silicon(IV) oxide [Ibam] was studied in DFT (LDA), where its theoretical energy band gap equals 5.48 eV. As measured, SiO2 (hexagonal, P3121) has a band gap of 8.9 eV (direct).
KMnS2 [I-4m2] was studied in DFT (PBEsol) (remark: not the ground state; without LO-TO splitting), where its highest optical phonon frequency at Γ equals 332 cm-1.